## monoclinic Hf2Ni3Cu4 (C2/m, #12)
SevenNet-l3i5 (machine-learned potential) results
lowest optical phonon frequency at Γ (imaginary shown as negative): 64.35 cm⁻¹

## trigonal Cu2FeAlO4 (P-3m1, #164)
PET-OMat-S (machine-learned potential) results
lowest optical phonon frequency at Γ (imaginary shown as negative): 60.49 cm⁻¹

## hexagonal Y3NiGa3Si2 (P-62m, #189)
DFT-PBEsol results
lowest optical phonon frequency at Γ (imaginary shown as negative): 119.6 cm⁻¹

## orthorhombic Hf2ZrTaSi2 (Fmm2, #42)
DFT-PBEsol results
lowest optical phonon frequency at Γ (imaginary shown as negative): 108.6 cm⁻¹

## tetragonal NbPt8 (I4/mmm, #139)
SevenNet-l3i5 (machine-learned potential) results
lowest optical phonon frequency at Γ (imaginary shown as negative): 81.72 cm⁻¹

## Y4ZnC2Bi (P-6m2)
DFT-PBEsol results
lowest optical phonon frequency at Γ (imaginary shown as negative): 40.28 cm⁻¹

## orthorhombic Ag3SeF2 (Immm, #71)
DFT-PBEsol results
lowest optical phonon frequency at Γ (imaginary shown as negative): 12.43 cm⁻¹

## tetragonal YMnSiN (P4/nmm, #129)
DFT-PBEsol results
lowest optical phonon frequency at Γ (imaginary shown as negative): 122.8 cm⁻¹

## monoclinic Hg5SeTe4 (Cm, #8)
Stillinger-Weber (force field) results
lowest optical phonon frequency at Γ (imaginary shown as negative): 21.89 cm⁻¹

## CaCdPH (P63mc)
DFT-PBEsol results
lowest optical phonon frequency at Γ (imaginary shown as negative): 69.13 cm⁻¹

## hexagonal Ca3IrAl3Si2 (P-62m, #189)
PET-OMAD-S (machine-learned potential) results
lowest optical phonon frequency at Γ (imaginary shown as negative): 142.2 cm⁻¹

## cubic SrLaCoH6 (F-43m, #216)
PET-OMat-S (machine-learned potential) results
lowest optical phonon frequency at Γ (imaginary shown as negative): 131.7 cm⁻¹

## hexagonal InAl2P2As (P6_3mc, #186)
DFT-PBEsol results
lowest optical phonon frequency at Γ (imaginary shown as negative): 32.44 cm⁻¹

## tetragonal Sr4CaS5 (I4/mmm, #139)
PET-OMAD-S (machine-learned potential) results
lowest optical phonon frequency at Γ (imaginary shown as negative): 52.20 cm⁻¹

## tetragonal MgCdZn2O4 (I-4m2, #119)
MACE-MPA-0 (machine-learned potential) results
lowest optical phonon frequency at Γ (imaginary shown as negative): 99.34 cm⁻¹

## tetragonal CaLaCo4As4 (P4/mmm, #123)
PET-OMat-S (machine-learned potential) results
lowest optical phonon frequency at Γ (imaginary shown as negative): 60.22 cm⁻¹